{"compound": "reaction IrClBr₂(g) + e⁻ → IrClBr(g) + Br⁻(g)", "method": "r2SCAN-D4//ωB97X-D3(BJ)", "remark": "not checked against measurements", "thermochemical threshold Eth(0 K) [eV]": -1.02}
{"compound": "gas-phase dissociative electron attachment e⁻ + AlCpH2 → AlH2 + Cp⁻", "method": "PBE0-D3(BJ)//ωB97X-D3(BJ)", "remark": "not checked against measurements", "thermochemical threshold Eth(0 K) [eV]": 1.60}
{"compound": "the gas-phase dissociative ionization e⁻ + tBu-dad → (CH3)2CNCHCHNC(CH3)3⁺ (rearranged) + CH3 + 2 e⁻", "system": "parent molecule: 1,4-di-tert-butyl-1,4-diazabutadiene", "method": "PBE0-D3(BJ)//ωB97X-D3(BJ)", "thermochemical threshold Eth(0 K) [eV]": 8.10}
{"compound": "gas-phase dissociative ionization e⁻ + PtHMe3 → PtMe3 + H⁺ + 2 e⁻", "method": "ωB97M-V//ωB97X-D3(BJ)", "remark": "not checked against measurements", "thermochemical threshold Eth(0 K) [eV]": 15.77}
{"compound": "reaction TiCl(NH₂)(g) + e⁻ → Ti(NH₂)(g) + Cl⁻(g)", "method": "B2GP-PLYP-D3(BJ)//ωB97X-D3(BJ)", "remark": "not checked against measurements", "thermochemical threshold Eth(0 K) [eV]": 1.59}
{"compound": "appearance of Br⁺ from gaseous MoCl₃Br under electron impact (co-products: MoCl₃ + 2 e⁻)", "method": "B2GP-PLYP-D3(BJ)//ωB97X-D3(BJ)", "remark": "not checked against measurements", "thermochemical threshold Eth(0 K) [eV]": 14.63}
{"compound": "gas-phase dissociative electron attachment e⁻ + Zn(dmae)2 → Zn(dmae) + dmae⁻", "system": "dmae: 2-dimethylaminoethoxo", "method": "r2SCAN-D4//ωB97X-D3(BJ)", "remark": "not checked against measurements", "thermochemical threshold Eth(0 K) [eV]": 2.35}
{"compound": "appearance of F⁺ from gaseous ZnF₂ under electron impact (co-products: ZnF + 2 e⁻)", "method": "PBE0-D3(BJ)//ωB97X-D3(BJ)", "remark": "not checked against measurements", "thermochemical threshold Eth(0 K) [eV]": 22.39}